Calculated properties

| crystal | symmetry | functional | calculated minimum direct band gap [eV] |
|---|---|---|---|
| FeAs2 | Pnnm | GW (G0W0@PBEsol) | 0.643 |